Calculated properties

* Ta2Fe3Ga (P6_3/mmc, no. 194): r²SCAN+rVV10 D(E) averaged from about 0.4 eV below to about 0.4 eV above E_F 0.668 states/eV per atom, spin polarization P close to the Fermi level 47.01 %, largest on-site spin moment 2.081 Bohr magnetons
* Zr6FeGaSn (P-6, no. 174): r2SCAN ΔH_f -0.37 eV atom⁻¹
* Pt3Bi2Se2 (I213): r2SCAN D(E) averaged from about 0.4 eV below to about 0.4 eV above E_F 0.241 states/eV per atom
* CsSnSb (C2/m, no. 12), (110) surface plane, film thickness 8.4 Å: r2SCAN theoretical VBM–CBM gap 0.53 eV
* LaRh4Ge2 (P4_2/mnm, no. 136), neutral La vacancy, 28-site supercell, all Δμ = 0 relative to the elemental phases: r2SCAN defect formation enthalpy ΔH_f 3.91 eV
* Cd4SSe2Te (Pma2, no. 28), substitutional Bi on the Cd site (next to 1 S, 1 Se and 2 Te), substituted fraction x = 1/16: r2SCAN substitution energy 2.24 eV
* RbCaSb (P4/nmm, no. 129), (100) surface plane, film thickness 10.7 Å: vdW-DF3-opt2 EA 2.63 eV
* Ga7P4As3 (Cm, no. 8), substitutional Ge on the As site (site 2 of 3), substituted fraction x = 1/9: LDA (remark: doubtful: it includes the strain energy of another functional's geometry) substitution energy 1.18 eV
* Ba8Rh2AsP (P-1, no. 2): r2SCAN D(E) averaged from about 0.4 eV below to about 0.4 eV above E_F 0.636 states/eV per atom
* Zr2Sn3S7Se3 (Cm, no. 8), two-dimensional structure, 1-layer: HISS theoretical minimum direct band gap 2.220 eV
* Mg3Y3PdAuCu (P3): HISS D(E) averaged from about 0.4 eV below to about 0.4 eV above E_F 0.622 states/eV per atom
* Sr3AlO4F (I4/mcm, no. 140), substitutional La on the Sr site (10-fold site), substituted fraction x = 1/12: TASK net spin magnetization integrated over the cell 0.997 Bohr magnetons, largest on-site spin moment 0.463 Bohr magnetons
* Cu2MoTe4 (I-4, no. 82), neutral antisite Mo on the Cu sublattice, 35-site supercell, all Δμ = 0 relative to the elemental phases: MACE-MPA-0 (machine-learned potential) (remark: doubtful: it includes the strain energy of another functional's geometry) defect formation enthalpy ΔH_f 0.79 eV
* HfSe3 (hafnium triselenide), substitutional S on the Se site (3-fold site) in a sheet, substituted fraction x = 1/48: PBEsol substitution energy -0.26 eV
* PoSbBr (P3m1, no. 156), substitutional Ta on the Po site, substituted fraction x = 1/9: r²SCAN+rVV10 net spin magnetization integrated over the cell 0.966 Bohr magnetons, largest on-site spin moment 0.500 Bohr magnetons
* In3Al4AsSb6 (Cm): r²SCAN+D3(BJ)-ATM theoretical energy gap between occupied and unoccupied states 0.168 eV
* BaZnGa2Al (I-4m2, no. 119), neutral antisite Al on the Ga sublattice, 25-site supercell, all Δμ = 0 relative to the elemental phases: r2SCAN defect formation enthalpy ΔH_f 0.40 eV
* Pd3TlH (Pm-3m, no. 221), substitutional Pb on the Tl site, substituted fraction x = 1/7: rMS-RPBEl (remark: doubtful: it includes the strain energy of another functional's geometry) substitution energy -0.08 eV
* Ti3In (Pm-3m), (111) surface, 11.9 Å film: HSE06 D(E) averaged from about 0.2 eV below to about 0.2 eV above E_F 0.957 states/eV per atom
* TaWSSe3 (P-3m1, no. 164), neutral S vacancy, simulation box of 36 atoms: r²SCAN+rVV10 D(E) averaged from about 0.4 eV below to about 0.4 eV above E_F 0.356 states/eV per atom
* Cs2KCuF6 (Fm-3m, no. 225), substitutional O on the F site, substituted fraction x = 1/24: PBEsol net spin magnetization integrated over the cell 9 Bohr magnetons, largest on-site spin moment 1.120 Bohr magnetons
* CsRb3RhO4 (Cm, no. 8): PBEsol (remark: doubtful) CBM effective mass 6.12 m0
* Ra2TeF2 (I4/mmm, no. 139), substitutional As on the Te site, substituted fraction x = 1/5: HSEsol net spin magnetization integrated over the cell 1 Bohr magnetons, largest on-site spin moment 0.689 Bohr magnetons
* Ta2CN (P-6m2), Ti substituting for Ta (site 1 of 4), 4.17% Ti: PBEsol D(E) averaged from about 0.4 eV below to about 0.4 eV above E_F 0.527 states/eV per atom
* TiAgAl2 (I-4m2, no. 119): r2SCAN D(E) averaged from about 0.2 eV below to about 0.2 eV above E_F 0.734 states/eV per atom, average v_F 4.079 10⁵ m/s
* LaNiAl4Ge2 (R-3m, no. 166), (10-10) surface plane, film thickness 4.7 Å: PBEsol D(E) averaged from about 0.2 eV below to about 0.2 eV above E_F 0.527 states/eV per atom
* ZnSbN (Cm): rVV10 lattice parameter a 8.020 Å, unit cell dimension b 3.337 Å, cell parameter along the c axis 10.96 Å
* Sc2SnN (P6_3/mmc, no. 194), neutral interstitial Sn, 32-site supercell, all Δμ = 0 relative to the elemental phases: r2SCAN defect formation enthalpy ΔH_f 6.34 eV
* ZrFe4Si2 (P4_2/mnm, no. 136): PBEsol mean atomic volume 12.2 Å^3/atom
* Sc6ZnBi2 (P-62m, no. 189), (10-10) surface plane, film thickness 13.5 Å: PBEsol theoretical VBM–CBM gap 0.00 eV
* orthorhombic silicon diarsenide: r²SCAN+D3(BJ) theoretical VBM–CBM gap 1.15 eV
* IrPt3Ni3 (R-3, no. 148): HSE06 D(E) averaged from about 0.4 eV below to about 0.4 eV above E_F 0.411 states/eV per atom, spin polarization P close to the Fermi level -22.72 %, largest on-site spin moment 1.240 Bohr magnetons